Cu12Al3Si (space group P4/mmm) by DFT-r2SCAN => density 7.61 g/cm³, energy above competing phases 14 meV/atom, states at Fermi level 0.27 per eV per atom
Sn₂S₃ (space group P-3m1, no. 164) by Eliashberg theory (on r²SCAN's linear response, with PBEsol's spin-orbit correction) => Sommerfeld coefficient γ in r2SCAN, with any correction for spin-orbit coupling 3.02 mJ/(mol K²), superconducting temperature by anisotropic Eliashberg theory in r2SCAN, with any correction for spin-orbit coupling 1.1 K, electron-phonon coupling λ 0.55, superconducting temperature by isotropic Eliashberg theory 0.7 K, spread of the superconducting gap over the Fermi surface in r2SCAN, with any correction for spin-orbit coupling 124 %, London penetration depth without defects in r2SCAN, with any correction for spin-orbit coupling 136 nm
YRh₆P₄ (space group P-6, no. 174) by r²SCAN, for the best-conducting or the mean polarisation (remark: above a zero of ε1 at 0.91 eV that is too damped to count) => energy of the lowest plasmon for the best-conducting or the mean polarisation 21.54 eV
NdIr2Si2 (space group P4/nmm) by DFT-r2SCAN => density 11.32 g/cm³, energy above competing phases 26 meV/atom, states at Fermi level 0.48 per eV per atom